In3P2As (P3m1), (11-20) surface, 6.3 Å film by PBE+D3 -> VBM depth below vacuum 5.07 eV